DFT results

Q: What does HISS give for a (001) slab of barium titanium oxide BaTiO₃ in C2/c (film thickness 5.9 Å)?
A: The computed lowest direct bandgap is 5.699 eV.
When bulk BaTiO3 (tetragonal, P4mm) is measured, the smallest direct gap is 3.05 eV (single crystal, 298 K, from k^2 extrapolation, optical absorption edge).

Task: estimate the HSEsol result for the (110) surface of LiCaCoH6 in F-43m (9.4 Å film).
Answer: computed lowest direct bandgap 4.242 eV

Q: What does HSE12s give for a (010) slab of calcium niobium oxide CaNb₂O₆ in C2/m (film thickness 7.6 Å)?
A: The computed lowest direct bandgap is 5.501 eV.

Task: estimate the HISS result for the (10-10) surface of Sc2S3 in R-3c (7.4 Å film).
Answer: computed lowest direct bandgap 3.156 eV
In the lab, bulk Sc2S3 (Fddd) shows a band gap of 2.8 eV.

Q: What does DFT-LDA give for SrSbS₂I in P2₁/m?
A: The computed lowest direct bandgap is 2.020 eV.

Q: What does HSE give for Ag₃PSe₄ in Pmn2₁?
A: The computed lowest direct bandgap is 1.312 eV.

Q: What does EV93 give for an atomically thin sheet of ZrTeS₄ in P2/m (1-layer-thick film)?
A: The computed lowest direct bandgap is 1.358 eV.

Task: estimate the DFT-LDA result for the calcium platinum hydride CaPtH₄ in Immm.
Answer: computed lowest direct bandgap 1.451 eV